Simulation summary

| formula | space group | system | theory | remark | net magnetization [μ_B/atom] | lab value |
|---|---|---|---|---|---|---|
| Co8Nb2TaTi | P3m1, no. 156 | - | DFT-PBEsol | - | 0.2 | - |
| AlBi2FeO6 | R3, no. 146 | uniaxial strain ε = +1% along [0001] | PW91 | - | 0.5 | - |
| GdNiP | P6_3/mmc, no. 194 | - | PBE+U | - | 2.4 | - |
| BaO2SV | P4/mmm, no. 123 | - | DFT-PBEsol | - | 0.1 | - |
| AsCu3Mn3Sb2 | P3m1, no. 156 | - | DFT-PBE | - | 1.4 | - |
| Mn3InC | Pm-3m | on the lattice of Ti3InC | DFT (r2SCAN) | - | 2.2 | - |
| MnFe2Co | P2/m | -1% biaxial strain in the (001) plane | DFT (LDA) | - | 1.8 | - |
| Co6FeMn | P4/mmm, no. 123 | -0.8% (110) biaxial strain | DFT-PBEsol | doubtful | 0.9 | - |
| Bi2MnTe4 | - | 2D form, ε_biax = +1.6% in plane | DFT-PBEsol | - | 0.7 | - |
| alpha-iron | - | +3% (001) biaxial strain | DFT (LDA) | - | 2.0 | unstrained Fe (Im-3m): saturation moment per atom 2.21 μB (total moment, spin plus orbital) |
| AuC2O6V | R-3, no. 148 | - | DFT-PBE | - | 0.2 | - |
| CoFeNi2 | R-3m, no. 166 | - | DFT (r2SCAN) | - | 1.5 | - |
| CsF7HfMn | Cmcm, no. 63 | - | PBE+U | - | 0.5 | - |
| AgCoPtRu | Pmmm, no. 47 | 3 GPa | LDA (VWN) | - | 0.6 | - |
| ferrous bromide (FeBr2) | - | 2D form | revPBE | - | 1.3 | - |
| FeMnO6Sb2 | R3, no. 146 | - | revPBE | not the ground state | 0.8 | - |